r²SCAN predicts that an In atom (with a share of the trapped electrons; neighbours O at 2.13, 2.19, 2.21 and 2.29 Å; nearest metal In at 2.81 Å; 1.84 Å from the defect) at an O vacancy (charge 0; the missing O was bonded to 2 In and 1 Ga; nearest metals In at 1.7 Å, In at 1.8 Å, Ga at 2.2 Å, Ga at 2.9 Å and In at 3.4 Å) in amorphous InGaZnO4 of low density (5.24 g/cm³) (remark: not checked against measurements; a learned potential made the glass; with the core hole its sign may differ) has a ΔE_B(In 1s, initial state) with respect to the pristine-film In average of 0.03 eV and an initial-state In 1s core-level shift (CLS) from the same atom's binding energy in the pristine structure of 0.10 eV.